Simulation summary

- ZnPb [Pm-3m], (110) surface, 15.5 Å film: DFT-PBE density of states within about 0.2 eV of the Fermi level 0.498 states/eV per atom
- MoSi2-type Ti2Zn, (001)-oriented surface, 5.4 Å thick film: DFT-PBEsol density of states within about 0.2 eV of the Fermi level 2.586 states/eV per atom
- PtNiGe2 [Pmn21], (100)-oriented surface, 7.2 Å thick film: DFT-PBE density of states within about 0.2 eV of the Fermi level 0.516 states/eV per atom
- TaTiSi2, (100)-cut slab, about 7 Å thick, orientation given in the ordered crystal's axes, with zirconium in place of the outermost titanium: DFT-PBE density of states within about 0.2 eV of the Fermi level 0.629 states/eV per atom